{"formula": "NaAgCrO4", "sg": "Pnma", "xc": "r²SCAN+rVV10", "volume [A^3/atom]": 13.2}
{"formula": "K2Pt", "sg": "Fm-3m", "xc": "HSE06", "computed band gap [eV]": 2.27}
{"formula": "Na2Sm3Hg2Tl2", "sg": "I4/mmm", "xc": "r²SCAN", "ΔEf [eV atom⁻¹]": -0.40}
{"formula": "CsBr2Cl", "sg": "Pmc21", "case": "gap: HSE06, wavelength: 589, thickness: 500", "xc": "r²SCAN with spin-orbit coupling, by independent particles and with the shift to HSE06's gap", "polarization anisotropy of the absorption onset with spin-orbit coupling [eV]": 3.90, "optical absorption coefficient at 589 nm including spin-orbit coupling [per μm]": 0.00, "ε∞ (IPA+SOC)": 4.15, "SOC-corrected Abbe value": 6.9}
{"formula": "MnOs", "sg": "P4/mmm", "xc": "PBEsol", "ΔEf [eV atom⁻¹]": 0.04}
{"formula": "Fe3GaN", "sg": "R-3m", "xc": "r²SCAN", "rms Fermi velocity [10⁵ m/s]": 2.34, "difference in squared plasma frequency (majority spin minus minority spin) [eV²]": 0.0}
{"formula": "YPd2Al", "sg": "Fm-3m", "xc": "PBEsol", "net spin moment [μB/atom]": 0.00}
{"formula": "Li2Ti8O17", "sg": "C2/m", "xc": "r²SCAN+rVV10", "mass density [g/cc]": 3.23, "energy relative to competing phases [meV/atom]": 58, "crystal binding energy relative to isolated atoms [eV atom⁻¹]": 6.59}
{"formula": "TiWB4", "sg": "Immm", "xc": "r²SCAN", "volume [A^3/atom]": 8.6}
{"formula": "In3AsTe3", "sg": "R3m", "case": "temperature: 300, bands: hse06, doping: 19", "xc": "Boltzmann transport at a constant relaxation time (r²SCAN's bands fitted to HSE06's, with spin-orbit coupling)", "CRTA Seebeck coefficient α at room temperature for 10¹⁹ cm⁻³ electron doping [uV/K]": -104, "transport effective mass at an electron density of 10¹⁹ cm⁻³ and 300 K [m0]": 0.18, "electron Fermi-surface complexity factor (carrier density 10¹⁹ cm⁻³, T = 300 K)": 0.9, "power factor S²σ at optimal electron doping at room temperature for a relaxation time of 10 fs [μW/(cm K²)]": 1.7, "(S²σ)_max for electron doping along the highest-PF axis (CRTA, τ = 10 fs, T = 300 K) [μW/(cm K²)]": 2.1, "peak σS² along the most favorable axis relative to σS² along the least favorable axis at equal n-type doping (300 K)": 1.4}
{"formula": "IrSn", "sg": "P-62m", "xc": "PBEsol", "electrical resistivity due to phonon scattering at room temperature along the least resistive direction, with spin-orbit interaction [μΩ cm]": 2.49, "electrical resistivity anisotropy ratio (max/min) including spin-orbit coupling": 23.47, "phonon-limited resistivity at 77 K from the Ziman formula, including spin-orbit coupling [μΩ cm]": 1.33, "temperature coefficient of the phonon-limited resistivity at room temperature with spin-orbit coupling [% per K]": 0.349, "Drude scattering time τ at room temperature (with SOC) [fs]": 26.0, "Drude plasma frequency ωp from PBEsol with SOC [eV]": 5.22}
{"formula": "PtSnS", "sg": "P2_13", "xc": "r²SCAN+rVV10", "mass density [g/cc]": 9.93, "energy relative to competing phases [meV/atom]": -115, "crystal binding energy relative to isolated atoms [eV atom⁻¹]": 4.90, "measured": "PtSnS (orthorhombic): density = 10.06 g/cm³ (X-ray density)"}
{"formula": "RbNaTe", "sg": "P-62m", "xc": "r²SCAN+rVV10", "volume [A^3/atom]": 35.9}
{"formula": "MgCdSn2P4", "sg": "I-4", "xc": "r²SCAN+rVV10 with independent particles and r²SCAN+rVV10's gap, at long wavelengths", "static birefringence Δn (IPA)": 0.020, "n(0) (IPA)": 3.11}
{"formula": "KNaAl2H8", "sg": "R-3m", "xc": "HSE06", "computed Eg (direct) [eV]": 6.29}
{"formula": "KC8", "sg": "Pmmm", "xc": "r²SCAN", "volume [A^3/atom]": 12.5}